{"formula": "4H-silicon carbide", "sg": "P6₃mc", "case": "started as P63mc", "xc": "DFT (r2SCAN)", "remark": "doubtful: it includes the strain energy of another functional's geometry", "energy per atom referenced to the P3m1 structure [meV per atom]": -0.57}